Crystal; System; Theory; Remark; Core-level Ta 4f7/2 binding-energy shift (relative to the substrate's own line) [eV]
bare cubic TaN(100), distorted; "surface Ta atom (bonded to 5 N, and to N of the adsorbate; 0.4 Å below the adsorbate-free surface's top heavy atom; one of 2 alike) beside intact adsorbed HfCp(NMe2)3, coverage 0.65 per nm²"; RPBE ΔSCF on r2SCAN+rVV10 geometries; "its lab check passed, but had no case like this; the thin slab distorts; the surface is metastable, as it has a lower form; the slab is probably too thin, so it may be 0.4 eV off; a bond of the surface opens"; -0.23